{"compound": "β-ZrF4(100) with one extra ZrF4 unit", "system": "reaction Zr(OCH3)4* → Zr(OCH3)4(g) at the added Zr atom (originally bonded to 6 F), surface area of 1.54 nm² per cell", "method": "r2SCAN+rVV10", "remark": "not checked against measurements", "desorption energy of the etching product [eV]": 3.43}
{"compound": "iridium monosilicide", "space_group": "Pnma, orthorhombic", "system": "helium diffusing interstitially, the diffusing helium pushes a host silicon atom off its site and takes its place along the way", "method": "r2SCAN+rVV10 on rescaled r2SCAN geometries", "remark": "not checked against measurements; one hop wasn't confirmed by a DFT saddle, so a barrier may be higher", "classical migration barrier in the [010] direction (no zero-point correction) [eV]": 1.08, "ZPE-corrected migration barrier in the [010] direction (ZPE from r2SCAN) [eV]": 1.02}
{"compound": "combined attack of H3PO4(aq) and H3O⁺(aq) that cleaves the Si–N bond in silicon nitride modeled as the cluster Si(NHSiH3)(NH2)2-NH2", "system": "explicit solvation by 3 extra waters, 1 molar etchant in preassociated form, associative channel", "method": "ωB97M-V/C-PCM//B3LYP-D4", "remark": "this method missed its lab check; the change with temperature is unreliable; ωB97M-V's Si-N barriers are far below those from measured etch rates", "log10 of the pseudo-first-order Eyring rate constant per bond in s⁻¹ at 80 °C and 1 mol/L preassociated etchant": 8.6, "log10 of the pseudo-first-order Eyring rate constant per bond in s⁻¹ at 160 °C and 1 mol/L preassociated etchant": 9.6}
{"compound": "amorphous 1:3:6 indium-gallium-zinc oxide", "system": "O atom (bonded to 1 Ga and 3 Zn at 1.85 to 2.08 Å), quenched structure 5, no defects", "method": "HSE06 on r2SCAN geometries", "remark": "such values missed their lab check; a learned potential made the glass", "nuclear quadrupole coupling constant C_Q of ¹⁷O [MHz]": -3.60}
{"compound": "an As dangling bond (backed by one Al, one Ga and one In) with added Br near the interface of Al2O3 on As-terminated In0.5Ga0.5As(001)", "system": "0.8 Å into the In0.5Ga0.5As from interface 2, the lower As-terminated (001) face of In0.5Ga0.5As against Al2O3", "method": "HISS", "remark": "one site in one model; one charge is only metastable; a lower structure may be missing; the passivant doesn't stay bonded at the defect; includes a wider rearrangement of the stack; the defect moves or rebonds away from this site; the same calculation in HSE06 missed its lab check", "thermodynamic charge transition level ε(-1/-2) referenced to the In0.5Ga0.5As valence band maximum [eV]": 1.09}
{"compound": "SiO2 (amorphous, Si:OH = 6:1, model formula Si36O75H6)", "system": "reaction Si-OH + H2S → Si-SH + H2O of one molecule with one Si-OH bond, at one 1.61 Å bond picked for a low transition state, with the attacked Si bonded to 4 O, and the leaving O to 1 H and 1 Si at an angle of 119° to the bond, in the product", "method": "r2SCAN+rVV10", "remark": "the glass is a bond-switching model", "Si–S distance (attacked atom to the molecule's S) [Å]": 2.10}
{"compound": "SiH2I2* → SiHI2* + H* on I-precovered, Si-terminated Mo3Si(110) (5.9 I/nm²)", "system": "in-plane cell area 1.35 nm²", "method": "r2SCAN+rVV10//rev-vdW-DF2", "remark": "not checked against measurements; the layer rearranges into a higher form than its reference, and a lower one may exist", "energy change of the surface reaction, each species adsorbed on its own [eV]": 0.71}
{"compound": "cyclo[C(CHCH)CCCHCH] adsorbed on Al-terminated NiAl(100)", "method": "rev-vdW-DF2", "remark": "this method missed its lab check", "formation energy (reference species: CH4(g), H2(g)) [eV]": 6.71}
{"compound": "a-InGaO (In:Ga = 1:5)", "system": "In atom (bonded to 6 O; 2.43 Å from the defect) at an O vacancy holding two H (charge +2; as one H on metal and a hydroxyl; the missing O was bonded to 3 Ga; nearest metals Ga at 1.9 Å, Ga at 2.2 Å, Ga at 2.3 Å, In at 3.5 Å and Ga at 3.7 Å)", "method": "r²SCAN", "remark": "such values missed their lab check, which had only other elements; a learned potential made the glass", "QCC C_Q for In-115 [MHz]": 209, "electric-field-gradient (EFG) asymmetry η": 0.81}
{"compound": "SiHCl3 adsorbed on bare AlN(10-10)", "system": "coverage 1.08 per nm², reacted: split into SiHCl2 (on Al and N) and Cl (on Al), 1 Si-Cl bond opened", "method": "RPBE-D3//r2SCAN+rVV10", "remark": "not checked against measurements; other products may be lower", "reactive adsorption energy relative to the gas-phase molecule (negative = exothermic) [eV]": -3.48}
{"compound": "Al2SbAs", "space_group": "P-4m2", "system": "Mg on Al's site, an ordered alloy", "method": "DD-RSH-CAM", "remark": "a further charge may be stable; this method missed its lab check", "most positive stable charge state [e]": 0.00, "lowest thermodynamically stable charge state [e]": -1}
{"compound": "4H-SiC", "space_group": "P63mc", "system": "F on C's site next to vanadium (V, which isn't a vacancy) on Si's site, in its lowest form at each charge", "method": "DD-r2SCAN", "remark": "its two charges lie on unlike sites or axes; not checked against measurements", "(+2/0) charge transition level above the VBM [eV]": 1.65, "shift per unit pressure of the (+2/0) defect level measured from the valence band edge, ET − EV [meV/GPa]": 4, "pressure coefficient of the (+2/0) transition level relative to the conduction band, as depth below the CBM [meV/GPa]": -1}
{"compound": "ordered Hf0.5Zr0.5O2", "space_group": "Pc, monoclinic", "system": "cobalt at the hafnium position (CoHf), polar orthorhombic phase, Hf and Zr in alternate (001) planes, charge -1, spin 2, about C1 symmetry, nucleus: O with 1 Co at 2.01 Å, 1 Hf at 2.02 Å and 1 Zr at 2.13 Å, 2.01 Å from the atom with the most spin", "method": "DD-PBE0 on HSE06 geometries", "isotropic ¹⁷O hyperfine constant A_iso [MHz]": -14.8, "A_dip(¹⁷O) (A∥ = A_iso + 2A_dip) [MHz]": -4.11, "eQV_zz/h at the ¹⁷O nucleus [MHz]": -2.17, "site spin magnetisation (Voronoi-cell integration) [electrons]": 0.124}
{"compound": "reaction 2 Co(iPr-amd)2(g) + 11 Al(CH3)3(g) + 19/2 H2(g) → Co2Al9(s) + 2 AlH2(iPr-amd)(g) + 6 CH3CHCH2(g) + 4 HCN(g) + 27 CH4(g)", "system": "iPr-amd: N,N'-diisopropylacetamidinate", "method": "r2SCAN+rVV10//rev-vdW-DF2", "remark": "this method missed its lab check, putting depositions too far uphill", "electronic reaction energy ΔEr [eV]": -12.54, "ΔrG at 200 °C, pi = 1 bar for every gas [eV]": -20.46, "ΔrG at 300 °C, pi = 1 bar for every gas [eV]": -22.23, "ΔrG at 400 °C, pi = 1 bar for every gas [eV]": -23.90}
{"compound": "[Fe(C2H7NO)(H2O)4]²⁺ = [Fe(C2H7NO)(OH)(H2O)2]⁺ + H2O + H⁺ (aqueous)", "system": "ligand, in any protonation state: ethanolamine", "method": "LC-ωPBE-D3(BJ)/SMD//B3LYP-D4 with no outer waters and a literature proton hydration energy", "remark": "the same calculation in ωB97M-V/SMD missed its lab check; the method's mean absolute error on like measurements is 4.1 log units", "acidity constant pK_a at 25 °C": 9.3}
{"compound": "RhAl", "space_group": "Pm-3m", "system": "K migration by the vacancy mechanism, on Rh's site, paired with a vacancy of Rh", "method": "RPBE on r2SCAN geometries", "remark": "not checked against measurements; may not be converged with the cell's size", "impurity–vacancy binding energy (positive if attractive) [eV]": 0.21}
{"compound": "wurtzite-type GaN with beryllium substituted on 25% and zirconium on 25% of the cation sites", "system": "σ = 0, Ga24Be12Zr12N48 SQS (one configuration), lowest path found for P reversal of 48 f.u., no constraint on the path", "method": "HSE06 on r2SCAN+rVV10 geometries", "remark": "not checked against measurements", "activation barrier for ferroelectric switching [meV per formula unit]": 59.1}
{"compound": "θ-TaN(0001), with a full layer of NH in the places of the next N", "system": "surface N atom (bonded to 3 Ta, and to Mo of the adsorbate; 0.1 Å above the adsorbate-free surface's top heavy atom) beside the adsorbed product of the step N-H* + MoO2Cl2 → N-MoO2Cl* + HCl, surface coverage 1.12 nm⁻²", "method": "PBEsol ΔSCF on r2SCAN+rVV10 geometries", "remark": "its lab check passed, but had no case like this; an idealized termination; the program warned about the relaxation's electronic state; the slab is probably too thin, so it may be 0.4 eV off; the product may have lower forms", "EB(N 1s) (EF = 0, calibrated to one experimental line) [eV]": 396.90, "ΔBE(N 1s) vs. the substrate peak [eV]": -1.32}
{"compound": "the aqueous cleavage of the Si-Si bond of Si(OH)F-Si on an edge of a ten-atom cage cut from silicon and capped with H, as on a (100) face (a cluster model of silicon) by acid hydrolysis with H3O⁺", "system": "3 further explicit waters, etchant at 1 mol/L, associative path", "method": "LC-ωPBE-D3(BJ)/SMD//B3LYP-D4", "remark": "this method missed its lab check; probably too high, as the hydronium must stay beside the bond", "G_rel of the reactant complex (RC) at 25 °C, with the infinitely separated reactants set to zero [kJ mol⁻¹]": 28.9, "Gibbs free energy change at 25 °C from the separated reactants to transition state 1 (Si-O bond-forming step) [kJ mol⁻¹]": 71.1, "relative Gibbs energy of intermediate 1 (adduct, 25 °C, separated reactants = 0) [kJ mol⁻¹]": 61.1, "ΔG of the second intermediate vs. separated reactants (adduct, 25 °C) [kJ mol⁻¹]": 101.1, "free energy of the third TS referenced to infinitely separated reactants (Si–Si breaks) at 25 °C [kJ mol⁻¹]": 141.2, "G(Int3) − G(separated reactants) at 25 °C (Int3: bond cleaved, new group on the centre) [kJ mol⁻¹]": 132.8}
{"compound": "aluminum arsenide", "system": "hydrogen interstitial paired with oxygen at the arsenic position (H_i–O_As), charge +2, atom: O with 1 H at 0.98 Å and 2 Al at 1.93 Å, part of the defect", "method": "PBEsol ΔSCF on r2SCAN geometries", "remark": "such values missed their lab check; one k-point can split like atoms by about 0.3 eV", "O 1s BE shift referenced to the oxygen-on-arsenic defect with charge +1 [eV]": 1.51}
{"compound": "AlN (space group P63mc) doped with 3.0×10²¹ cm⁻³ C (6.25% of the Al sublattice)", "system": "supercell with periodic neutral dopants, lattice constants from r2SCAN for the undoped host, m site, no spin-orbit", "method": "LAK on r2SCAN geometries", "remark": "not checked against measurements", "mean energy of the minority-spin C p level in the conduction band (above the valence band edge) [eV]": 5.58, "bottom of the minority-spin C p level in the conduction band (above the valence band edge) [eV]": 5.25, "top of the minority-spin C p level in the conduction band (above the valence band edge) [eV]": 5.79, "filling of the minority-spin C p level in the conduction band [%]": 0.0, "share on C of the minority-spin C p level in the conduction band [%]": 45}
{"compound": "one adsorbed Si atom on the bare (110) surface of InAs", "method": "transition-state theory on r2SCAN+rVV10", "remark": "this method missed its lab check on barriers; a lower site may have been missed; the adatom is metastable, as it's lower once it enters or rearranges the surface", "surface-diffusion hop rate per path, second-lowest-barrier direction, 25 °C [s⁻¹]": 0.00011, "surface-diffusion hop rate per path, second-lowest-barrier direction, 100 °C [s⁻¹]": 0.30, "surface-diffusion hop rate per path, second-lowest-barrier direction, 250 °C [s⁻¹]": 2500, "surface-diffusion hop rate per path, second-lowest-barrier direction, 400 °C [s⁻¹]": 380000}
{"compound": "O vacancy near the interface of orthorhombic HfO2(100) on amorphous Al2O3", "system": "at a depth of 3.9 Å in amorphous Al2O3 from interface 2, 3-fold coordinated by Al", "method": "r²SCAN", "remark": "one site in one model; a nearby site is lower; a lower state of another sort isn't counted; includes a wider rearrangement of the stack; not converged with the cell's size; a lower structure may be missing; the same calculation in HSE06 missed its lab check", "CTL (+2/0) relative to the o-HfO2 VBM [eV]": 3.30}
{"compound": "antipolar orthorhombic (Pbca) ZrO2 with Sc on 9.38% of the cation sites and V on 9.38% of the cation sites", "system": "stress-free, one quasi-random Zr26Sc3V3O64 cell", "method": "LDA", "remark": "not checked against measurements", "energy relative to the polar orthorhombic Pca2_1 phase [meV per formula unit]": 6.0}
{"compound": "α-quartz GeO2", "space_group": "P3121", "system": "F on O's site next to Y on Ge's site, charge 0, atom: Y with 3 O at 2.07 to 2.08 Å and 1 F at 2.21 Å, part of the defect", "method": "r2SCAN ΔSCF", "remark": "such values missed their lab check, which had only other elements", "Y 3d BE shift referenced to the yttrium-on-germanium defect with charge -1 [eV]": 1.32, "initial-state Y 3d binding-energy shift with respect to the Y_Ge defect with charge -1 [eV]": 1.27, "Y 3d XPS shift due to final-state effects (referenced to yttrium substituting for germanium in the -1 charge state) [eV]": 0.05}
{"compound": "substitutional Cl on the Si sublattice at the B20 CoSi(001)/Ru(0001) coincidence interface", "system": "solute coverage 1 atom per 0.96 nm², 5:15 coincidence cell, 11.6° rotation, Ru strained 2.5% and -1.4%", "method": "GGA-PBEsol", "remark": "the same calculation in r2SCAN missed its lab check; an idealized interface, with no sites tried inside the Ru; the interface was relaxed in a higher electronic state; the conductor would break within itself first", "ΔW_sep per solute atom (Rice-Wang), solute on the CoSi fracture surface, negative for embrittlement [eV]": -3.16}
{"compound": "α-cristobalite SiO2(101) with a single-silanol density of 4.9 nm⁻²", "system": "band of the Si-O stretch of OH bonded to Si (mixed with the motion of the slab's own bonds; the higher in wavenumber of 2 such; 2 modes per cell) at the reacting site before the step O-HfCl3* + N2H4 → O-HfCl2(NHNH2)* + HCl (earlier: HfCl4 binds at O-H and loses Cl as HCl), in-plane cell area of 1.6 nm²", "method": "GGA-PBEsol", "remark": "not checked against measurements", "IIR per cell (E ⊥ surface) [km/mol]": 4.5}
{"compound": "the reaction SiH3CH3* → SiH2CH3* + H* on Si-terminated MnP-type RhSi(011) (axes b < a < c) precovered with 20.2 Rh per nm²", "system": "1.58 nm² cell", "method": "r2SCAN+rVV10//rev-vdW-DF2", "remark": "the same calculation in rev-vdW-DF2 missed its lab check on clean surfaces' barriers; the saddle has no imaginary mode on a rigid slab; the saddle is mainly another motion than the bond's breaking; further bonds break past the saddle", "activation barrier for the back reaction starting from separately adsorbed products [eV]": 2.34, "energy of the activated complex relative to the reactant in the gas phase [eV]": -1.47}
{"compound": "NaCl-type ZnS with Ca substituting 50% of the cations", "system": "stress-free, Zn24Ca24S48 SQS supercell, one configuration", "method": "r2SCAN+rVV10", "remark": "not checked against measurements", "a-axis lattice constant [Å]": 5.442}
{"compound": "amorphous Ga2O3", "system": "Ga atom (with a share of the trapped electrons; neighbours O at 1.89, 1.96, 1.97 and 2.17 Å; nearest metal Ga at 2.78 Å; 1.66 Å from the defect) at an O vacancy (charge 0; the missing O was bonded to 3 Ga; nearest metals Ga at 1.4 Å, Ga at 1.7 Å, Ga at 2.5 Å, Ga at 3.3 Å and Ga at 3.4 Å)", "method": "LAK ΔSCF on r2SCAN geometries", "remark": "not checked against measurements; a learned potential made the glass", "Ga 2p BE shift vs. mean Ga BE of the defect-free film [eV]": -0.05}
{"compound": "adsorbate-free Cu(100)", "system": "Cl atom (bonded to 4 Cu of the surface; one of 2 alike) of reacted Cl2 (split into 2 × Cl (on Cu)), surface coverage 0.99 nm⁻²", "method": "r2SCAN on r2SCAN+rVV10 geometries", "remark": "other products may be lower", "Bader atomic charge q(Cl) in the electronic ground state [e]": -0.57, "final-state Bader charge of Cl, including the core-hole charge [e]": -0.05, "core-hole-induced increase in the adsorbate's Bader electron count (overestimates CT)": 0.51}
{"compound": "titanium diboride", "space_group": "P6/mmm, hexagonal", "system": "(11-20) cleavage, structure type AlB2, layer spacing d = 1.51 Å at the cleavage plane, two Ti–B-terminated surfaces", "method": "r²SCAN", "traction at a rigid opening displacement of 1.05 Å [GPa]": 49.4, "traction at a rigid opening displacement of 1.4 Å [GPa]": 22.2, "traction at a rigid opening displacement of 1.9 Å [GPa]": 10.5, "traction at a rigid opening displacement of 2.6 Å [GPa]": 4.32, "traction at a rigid opening displacement of 3.6 Å [GPa]": 1.03}